DFT results

We ran r2SCAN+rVV10 on selenium monoxide (SeO) in P3121 and found that its density is 3.65 g/cm³, its energy above competing phases is 155 meV/atom and its cohesive energy is 3.19 eV/atom. We ran r2SCAN meta-GGA on CuMn2S3 in Ibam and found that its density is 3.65 g/cm³, its energy above competing phases is 98 meV/atom and its cohesive energy is 3.95 eV/atom. We ran r2SCAN+rVV10 on HfO2 in P21/m and found that its formation energy is -3.83 eV/atom. Measurements on HfO2 (monoclinic, P21/c) find a formation enthalpy of -1144.7 kJ/mol (298 K). We ran r2SCAN meta-GGA on ZnAlGeN3 in P21 and found that its calculated least direct gap is 2.69 eV. When YV6S8 in R-3 is calculated with DFT (PBEsol) (remark: the magnetic order is undecided), the largest atomic moment is 0.12 μB, the magnetisation is 0.05 T, the size of the spin polarisation at Fermi level is 4 % and the lead of parallel spins over the best other order is 0.0 meV per magnetic atom. We ran r2SCAN meta-GGA on ScZn2Ga in Pnma and found that its volume is 16.3 Å³/atom. We ran r2SCAN+U on Fe2ScMoO6 in R3 and found that its formation energy is -2.28 eV/atom. We ran r2SCAN+rVV10 on Mg3SnP2Se2 in P-4m2 and found that its formation energy is -0.92 eV/atom.